Calculated properties

1. ordered ZnSe0.25Te0.75 (No. 38): DFT-PBEsol theoretical maximum gap around the Fermi energy 0.720 eV, theoretical HOMO-LUMO energy gap ΔEHL 0.720 eV
2. ordered W0.75Mo0.25Si2 (No. 10), neutral V_Si defect (site 1 of 4), 24-atom cell: DFT (r2SCAN) DOS within ~0.4 eV of EF 0.347 states/eV per atom
3. BSbO4 (No. 82), neutral V_Sb defect, 24-atom cell: DFT (r2SCAN) net spin magnetic moment per cell 5 Bohr magnetons, largest local spin magnetic moment μ_spin 1.017 Bohr magnetons
4. ordered Sn0.5Ge0.5O2 (No. 65), neutral Sn_Ge defect, 24-atom cell: B3LYP theoretical maximum gap around the Fermi energy 3.528 eV, theoretical HOMO-LUMO energy gap ΔEHL 3.528 eV